Simulation summary

La2Zn2Al (C2/m) was studied in r²SCAN, where its volume equals 25 Å³/atom. Sr3GeSe4 (Pmm2) was studied in HSE06, where its calculated least direct gap equals 1.75 eV and its calculated band gap with spin-orbit coupling equals 1.61 eV.